DFT results

formula & space group & system & theory & remark & result & lab value \\
\hline
In$_4$Cu & P4/nbm & - & DFT-PBEsol & - & lattice constant a 6.251 Å; lattice constant c 5.769 Å; density 7.702 g/cm³; mean distance to the nearest neighbour 2.732 Å; shortest distance between two atoms 2.732 Å & - \\
Sn$_3$Ti$_2$SSe$_9$ & P1 & - & rVV10 & - & lattice constant a 3.762 Å; lattice constant b 7.089 Å; lattice constant c 14.73 Å & - \\
cubic hafnium(IV) nitride & I-43d & substitutional yttrium impurity at the hafnium site, 1 out of 12 & DFT (r2SCAN) & - & lattice constant a 6.742 Å; mean distance from the doped site to its 8 nearest neighbours 2.411 Å; change in volume per atom 1.593 % & - \\
Au$_4$Ti & C2/m & substitutional lithium impurity at the titanium site, 1 out of 6 & DFT (r2SCAN) & - & lattice constant a 9.200 Å; lattice constant b 3.985 Å; lattice constant c 6.512 Å; mean distance from the doped site to its 12 nearest neighbours 2.867 Å; change in volume per atom -0.431 % & - \\
Ti$_4$As$_3$ & I-43d & - & DFT (r2SCAN) & - & lattice constant a 7.662 Å & - \\
Sr3Mg2 & P4/mbm & Zr substituting for Sr (4-fold site), 1 in 18 & DFT (r2SCAN) & doubtful: the k-mesh, or the interpolation on it, may be too coarse & lattice constant a 8.915 Å; lattice constant c 5.204 Å; mean distance from the doped site to its 4 nearest neighbours 3.254 Å & - \\
copper(III) fluoride & - & ultrathin sheet & hybrid DFT (HSE06) & - & lattice constant a 5.024 Å; height between the outermost atoms 2.027 Å & - \\
Ga$_2$Co$_3$Ge$_2$ & C2/m & - & DFT (r2SCAN) & - & lattice constant a 5.600 Å; lattice constant b 11.50 Å; lattice constant c 3.888 Å; density 8.503 g/cm³; mean distance to the nearest neighbour 2.380 Å; mean distance from Ge to its 12 nearest neighbours 2.641 Å & - \\
LaTaO4 & Cmc21 & Pd substituting for Ta, 25% Pd & hybrid DFT (HSE06) & - & lattice constant a 3.898 Å; lattice constant b 14.79 Å; lattice constant c 5.614 Å; mean distance from the doped site to its 6 nearest neighbours 1.983 Å; change in volume per atom -1.529 % & - \\
Sc5Si2Te & Fmmm & - & DFT (r2SCAN) & - & lattice constant a 10.16 Å; lattice constant b 10.16 Å; lattice constant c 12.86 Å & - \\
Au$_6$La$_5$Sr & C2/m & substitutional platinum impurity at the gold site (next to 6 Au, 6 La and 2 Sr), 1 out of 18 & DFT (r2SCAN) & - & lattice constant a 5.343 Å; lattice constant b 16.04 Å; lattice constant c 7.514 Å; mean distance from the doped site to its 14 nearest neighbours 3.496 Å; change in volume per atom -0.501 % & - \\
AlZn$_3$Pt$_4$ & C2/m & - & DFT-PBEsol & - & lattice constant a 5.655 Å; lattice constant b 5.658 Å; lattice constant c 7.558 Å & - \\
GeSbF$_5$ & P1 & substitutional bismuth impurity at the antimony site (site 1 of 2), 1 out of 4 & rVV10 & - & lattice constant a 6.043 Å; lattice constant b 5.885 Å; lattice constant c 7.170 Å; mean distance from the doped site to its 5 nearest neighbours 2.315 Å; change in volume per atom -0.994 % & - \\
tetragonal YC2 & I4/mmm & - & DFT (r2SCAN) & - & lattice constant a 3.675 Å; lattice constant c 6.187 Å & a = 3.66, c = 6.169 Å (tetragonal, CaC2 type) \\
MoSSe & R3m & - & HSE06+D3 & - & lattice constant a 3.199 Å; lattice constant c 38.33 Å; density 6.070 g/cm³; mean distance to the nearest neighbour 2.426 Å; mean spacing of the layers 6.388 Å & - \\
tetradymite-type Bi2Te2Se & R-3m & Sc substituting for Bi, 1 in 14 & r2SCAN+rVV10 & - & lattice constant a 4.288 Å; lattice constant c 30.92 Å; mean distance from the doped site to its 6 nearest neighbours 2.868 Å; change in volume per atom -0.956 % & - \\